DFT results

the Ruddlesden-Popper phase Sr5Ti4O13 with 1 La-for-Sr and 1 Al-for-Ti substitutions per 2 formula units (most stable ordering found, relaxed to zero stress, space group C2, a ≤ b in the undistorted Ruddlesden-Popper cell, single domain at 0 K, clamped lattice) was studied in LDA (remark: the same calculation in r2SCAN+rVV10 missed its lab check; functionals disagree on whether it's polar; the cell is polar, so this may be a frozen ferroelectric's response; its symmetry isn't settled), where its permittivity between fields of ±1 MV/cm (along a) equals 106, its polarization induced by 1 MV/cm (along a) equals 9.29 μC/cm² and its energy density stored at 1 MV/cm (along a) equals 3.97 J/cm³. TiO2 (anatase, 16 f.u. cell, 1 S in place of O) (stress-free, space group Pm, the ideal anatase cell's axes a ≤ b, single domain at 0 K and fixed strain) was studied in LDA (remark: the same calculation in r2SCAN+rVV10 missed its lab check; functionals give different space groups; the cell is polar, so this may be a frozen ferroelectric's response), where its permittivity between fields of ±1 MV/cm (along b) equals 71.2, its polarization induced by 1 MV/cm (along b) equals 6.22 μC/cm² and its energy density stored at 1 MV/cm (along b) equals 2.95 J/cm³. perovskite BaTiO3 with 2 Pb for Ba in 8 formula units (one quasi-random cell, stress-free, space group Cm, pseudocubic axes a ≤ b ≤ c, single domain at 0 K and fixed strain) was studied in r2SCAN+rVV10 with PBEsol's Born charges and ε∞ (remark: this method missed its lab check; seems to include a switch that may be irreversible; the cell is polar, so this may be a frozen ferroelectric's response), where its permittivity between fields of ±1 MV/cm (along b) equals 253, its polarization induced by 1 MV/cm (along b, in the stiffer sense) equals 8.72 μC/cm², its energy density stored at 1 MV/cm (along b, in the stiffer sense) equals 3.87 J/cm³, its polarization induced by 1 MV/cm (along b, in the softer sense) equals 35.94 μC/cm² and its energy density stored at 1 MV/cm (along b, in the softer sense) equals 7.17 J/cm³. Within r2SCAN+rVV10 with PBEsol's Born charges and ε∞, perovskite-type BaZrO3 in which germanium replaces 1 of the zirconium atoms in 8 formula units (stress-free, space group Pm-3m, pseudocubic axes a ≤ b ≤ c, single domain at 0 K and fixed strain) (remark: not checked against measurements; its symmetry isn't settled) is found to have a permittivity between fields of ±1 MV/cm (along c) of 47.4, a polarization induced by 1 MV/cm (along c) of 4.11 μC/cm² and an energy density stored at 1 MV/cm (along c) of 2.04 J/cm³.